DFT results

With r2SCAN+rVV10, we obtain for a single Ti adatom on 3% biaxially tensile-strained Ag(111) a shortest distance to an Ag atom at the transition state of the lowest-barrier hop of 2.67 Å, a saddle-point height over the outermost atom of the clean surface, lowest-energy hopping path of 2.02 Å, a q_Bader(TS), lowest-barrier hop of 0.83 e and an abs(μ_spin) on the adatom (Hirshfeld, easiest-hop saddle) of 2.36 μB.